amorphous HfO₂ with 6.7 OH/nm², reaction Ru(tmm)(CO)3 → Ru(tmm)(CO)2* + CO (Ru(tmm)(CO)3 = tricarbonyl(trimethylenemethane)ruthenium) at a full inhibitor layer of (dimethylamino)trimethylsilane (bound by SiMe3(NMe2) + H* → SiC3H9* + C2H7N; 2.5 per nm²), 1.19 nm² cell, gas at 10 Pa
functional: transition-state theory on rev-vdW-DF2//r2SCAN+rVV10
remark: not checked against measurements; a higher saddle may lie on the way; an unconfirmed saddle; one patch of a glass that a learned potential made; with estimated vibrations
Arrhenius activation energy of the reaction from the adsorbed state (250 °C): 3.01 eV
log10 of the rate constant of the reaction from the adsorbed state in s⁻¹ (250 °C): -15.8
log10 of the reverse rate constant in s⁻¹ (250 °C): 8.4
log10 of the reaction probability per collision (250 °C): -29.0

(001)Si/SiO₂ structure at 1.5% equibiaxial compressive strain, interstitial H (charge +1; 0.5 Å into the amorphous SiO2 from the interface; nearest its centre are H at 0.0 Å, Si at 1.5 Å and O at 2.4 Å) in a stack
functional: PBEsol on HSE06 geometries
remark: atoms' shifts narrowly missed their lab check; one small model of the interface; includes a wider rearrangement of the stack
initial-state Si 2p binding-energy shift caused by the defect (one atom 1.5 Å from the defect's centre): 0.66 eV
initial-state O 1s binding-energy shift caused by the defect (one atom 2.4 Å from the defect's centre): 0.71 eV
initial-state O 1s binding-energy shift caused by the defect (one atom 2.5 Å from the defect's centre): 0.58 eV
initial-state O 1s binding-energy shift caused by the defect (one atom 2.6 Å from the defect's centre): 2.44 eV
initial-state O 1s binding-energy shift caused by the defect (one atom 2.7 Å from the defect's centre): 0.43 eV
initial-state O 1s binding-energy shift caused by the defect (one atom 2.9 Å from the defect's centre): 0.43 eV

N + Hf system (two neutral atoms in free space), lowest electronic state found, spin-unrestricted
functional: scalar-relativistic Hartree-Fock
remark: unlike r2SCAN's
net number of unpaired spins (0.4 Å apart): 3
net number of unpaired spins (0.9 Å apart): 3

gas-phase reaction SiBrI3 → SiI3 + Br
functional: a collision-limit estimate on r2SCAN-D4//PBE0-D3(BJ) with Lindemann falloff
remark: not checked against measurements
log10 of an upper bound on the rate constant in s⁻¹ (300 °C, in 100 Pa of N2): -14.0

the gas-phase ion-pair formation e⁻ + BCl2(OSiMe3) → BCl(OSiMe3)⁺ + Cl⁻ + e⁻
functional: ωB97M-V//ωB97X-D3(BJ)
remark: not checked against measurements
thermochemical threshold energy at 0 K: 7.42 eV

periclase (MgO), C(O), charge -1, spin 1/2, about D3d symmetry, nucleus: Mg with 5 O at 2.10 to 2.17 Å and 1 C at 2.11 Å, 2.11 Å from the atom with the most spin, mean of 6 alike
functional: r2SCAN on HSE06 geometries
quadrupole coupling eQVzz/h of ²⁵Mg: -11.5 MHz
net spin on the atom (in its Voronoi cell): 0.026 electrons

amorphous In-Ga-Zn-O (In:Ga:Zn = 2:1:1), O atom (neighbours Ga at 1.97 Å (which has 5 O), Zn at 1.97 Å (4 O), In at 2.06 Å (4 O), In at 2.51 Å (4 O); 2.74 Å from the defect) at an O vacancy holding one H (charge +1; as H on metal; the missing O was bonded to 3 In and 1 Zn; nearest metals Zn at 1.9 Å, In at 2.1 Å, In at 2.5 Å, In at 2.6 Å and Zn at 3.5 Å)
functional: r2SCAN meta-GGA
remark: such values missed their lab check; a learned potential made the glass; the sign means little, as η is near 1
quadrupole coupling C_Q of ¹⁷O: 3.56 MHz
field-gradient asymmetry η: 0.88

4H-SiC (P63mc) at a substitutional N doping level of 7.6×10²⁰/cm³ (1.56% of Si lattice sites), periodic array of neutral dopants, site beside 4 C (quasi-cubic), at the undoped r2SCAN lattice, site symmetry m, no spin-orbit coupling
functional: TASK on r2SCAN geometries
remark: not checked against measurements; another form is close in energy, and other methods may prefer it; one dopant per cell can't show mixed charge states
number of free carriers per dopant in the host's bands: 0.00

TS1 for Sn–O cleavage by H₃PO₄ in the SnO₂ cluster model Sn(OH)₃-OSn(OH)₃ in aqueous solution, 3 further explicit waters, etchant at 1 mol/L, a path on which the metal first binds the new group; at this point: Sn-O forms and H transfer
functional: B3LYP-D4/C-PCM
Sn-O distance (bond to the leaving group): 2.208 Å
magnitude of the imaginary frequency: 60 cm-1
Sn-O distance (forming bond): 2.995 Å
angle between the forming bond and the bond to the leaving group: 62 degrees

gaseous InCl2(OEt), name: dichloro(ethoxo)indium
functional: binary-encounter-Bethe (BEB) theory on Hartree-Fock orbitals with an ωB97M-V threshold
remark: not checked against measurements
total electron-impact ionization cross section at 100 eV: 16.0 Å²
total electron-impact ionization cross section at 200 eV: 13.1 Å²
total electron-impact ionization cross section at 500 eV: 7.88 Å²
total electron-impact ionization cross section at 1000 eV: 4.84 Å²

bare Ru(0001) surface, reaction HfCp(NMe2)3 → C11H22HfN3* + H* (by C-H scission; HfCp(NMe2)3 = (cyclopentadienyl)tris(dimethylamido)hafnium) at a full inhibitor layer of (dimethylamino)trimethylsilane (bound by SiMe3(NMe2) → SiC5H14N* + ½ H2; 1.9 per nm²), 1.57 nm² cell
functional: rev-vdW-DF2//r2SCAN+rVV10
remark: not checked against measurements; an unconfirmed saddle; the inhibitors move aside, over an unknown barrier
transition-state energy (relative to the separated reactants): 0.64 eV
activation barrier (from the adsorbed state): 0.72 eV
shift of the transition-state energy by the inhibitor (inhibited less uninhibited surface, each at its best site): 2.98 eV

Si(100)-2×1:H, with a single H on every dimer atom, inhibitor layer of aniline (bound by aniline → C6H6N* + H*, opening a bond of the surface), 1.18 nm² cell
functional: HSE06-D3(BJ)//r2SCAN+rVV10
remark: r2SCAN+rVV10 missed its lab check on layers' densities and losses; this layer may not form
saturation coverage (until sites run out or further molecules gain over 0.5 eV less than the first): 3.4 molecules per nm²

cubic C (space group Fd-3m), glide on (111) with slip vector 1/6[11-2], in the glide set, under 2% compressive biaxial strain in the plane
functional: HSE06 on r2SCAN geometries
remark: not checked against measurements
unstable stacking fault energy (relaxed only along the normal): 6967 mJ/m²
fault energy after the whole slip (relaxed only along the normal): 198 mJ/m²

gas-phase reaction MoO2F2 + SiH4 → MoO2HF + SiH3F
functional: PBE0-D3(BJ)
remark: not checked against measurements
reaction enthalpy at 298 K: 13.3 kJ/mol
reaction entropy at 298 K and 1 bar: 21 J/(mol K)

reaction CoO(Cp)* → Co(Cp)* + O* on Co(0001)
functional: rev-vdW-DF2
remark: this method puts whole depositions too far uphill
reaction energy (each species adsorbed separately): 0.03 eV

single Cu atom on free-standing graphene with an N-doped divacancy (4 rim C atoms replaced by N)
functional: r2SCAN+rVV10
remark: this method missed its lab check
binding energy (at its deepest site, against the free atom, positive if bound): 6.04 eV
energy relative to bulk Cu (at its deepest site): -1.90 eV
energy relative to an adatom on the pristine sheet (at its deepest site): -5.41 eV

stepped Ir(100) surface with a single Rh adatom at a close-packed step
functional: transition-state theory on r2SCAN+rVV10
remark: this method missed its lab check on barriers; the prefactor is assumed, and may be tenfold off
rate per path of descending the step by exchange (25 °C): 1.2e-13 s⁻¹
rate per path of descending the step by exchange (100 °C): 1.5e-08 s⁻¹
rate per path of descending the step by exchange (250 °C): 0.010 s⁻¹
rate per path of descending the step by exchange (400 °C): 17 s⁻¹

gaseous Si(OH)(OEt), name: ethoxo(hydroxo)silicon
functional: binary-encounter-Bethe (BEB) theory on Hartree-Fock orbitals with an ωB97M-V threshold
remark: not checked against measurements
electron-impact ionization rate coefficient (Maxwellian electrons, kT = 2 eV): 2.7e-16 m³/s
electron-impact ionization rate coefficient (Maxwellian electrons, kT = 3 eV): 2.1e-15 m³/s
electron-impact ionization rate coefficient (Maxwellian electrons, kT = 5 eV): 1.4e-14 m³/s
electron-impact ionization rate coefficient (Maxwellian electrons, kT = 10 eV): 7.3e-14 m³/s

TiN (100), bare, bis(ethylbenzene)molybdenum adsorbed on a full inhibitor layer of pyridine (bound by pyridine → C5H4N* + ½ H2; 4.5 per nm²), 1.78 nm² cell
functional: r2SCAN+rVV10
remark: not checked against measurements; a structure isn't fully relaxed; its electronic state is in doubt
molecular adsorption energy (negative if bound): -0.70 eV

WOCl4 adsorbed on W(110)
functional: detailed balance with unit sticking on r2SCAN+rVV10//rev-vdW-DF2
remark: the same calculation in rev-vdW-DF2 missed its lab check on binding energies; some starts fell apart, so it may be short-lived
log10 of the desorption rate constant in s⁻¹ (200 °C): -38.1
log10 of the desorption rate constant in s⁻¹ (300 °C): -28.4
log10 of the desorption rate constant in s⁻¹ (400 °C): -21.6

zinc-blende InP (space group F-43m), Ir(In), net spin 2 μB at charge 0 and 3 μB at charge -1
functional: DD-r2SCAN
remark: the spin is unsure
transition level above valence band (0/-1): 1.05 eV
transition level below conduction band (0/-1): 0.43 eV

CHC(ads) → C2(ads) + H(ads) on ε-TaN(10-11) (N termination)
functional: r2SCAN+rVV10//rev-vdW-DF2
remark: not checked against measurements
reaction energy (each species adsorbed separately): -0.46 eV

quartz (O₂Si) (space group P3₂21), (Cuᵢ + Al(Si)) complex, charge +1, spin 1/2, about C1 symmetry, nucleus: O with 1 Si at 1.64 Å, 1 Al at 1.81 Å and 1 Cu at 1.86 Å, 1.86 Å from the atom with the most spin
functional: DD-PBE0 on HSE06 geometries
isotropic ¹⁷O hyperfine coupling a: -32.6 MHz
axial ¹⁷O hyperfine coupling b (A∥ = a + 2b): -10.4 MHz
quadrupole coupling eQVzz/h of ¹⁷O: 4.53 MHz
net spin on the atom (in its Voronoi cell): 0.051 electrons

amorphous phase of InGaZnO₄ (3 K/ps quench), Zn atom (bonded to 4 O; 3.41 Å from the defect) at interstitial H (charge -1; as H on metal; nearest metals Ga at 1.6 Å, Zn at 2.0 Å, Ga at 2.7 Å, Ga at 2.8 Å and Zn at 3.0 Å)
functional: r2SCAN meta-GGA
remark: not checked against measurements; a learned potential made the glass; usually not the lowest form at this charge; without the cell's charged background, about 0.2 eV higher per unit of positive charge; with the core hole its sign may differ
initial-state Zn 1s binding-energy shift (relative to its element's mean in the defect-free film): 0.43 eV
initial-state Zn 1s binding-energy shift (relative to the same atom without the defect): -0.09 eV